According to GW (G0W0 from PBE), lanthanum aluminate (LaAlO3) (P3m1, no. 156) has a calculated band gap of 3.15 eV. In experiments on LaAlO3 (amorphous), the band gap is 5.6 eV.